Q: What does DFT (PBEsol) give for n = 2 Ruddlesden–Popper Ba3Hf2S7 (remark: without LO-TO splitting)?
A: The top zone-centre optical mode is 383 cm⁻¹.

Q: What does DFT-LDA give for MgAcSnBr (space group R-3m) (remark: doubtful: it includes the strain energy of another functional's geometry)?
A: The enthalpy of formation is -1.12 eV per atom.

Q: What does CAM-B3LYP give for Rb2InBiBr5Cl (space group P1)?
A: The computed E_g is 5.19 eV.

Q: What does HISS give for V2MoCr (space group Fm-3m)?
A: The V/N is 13.0 A^3/atom.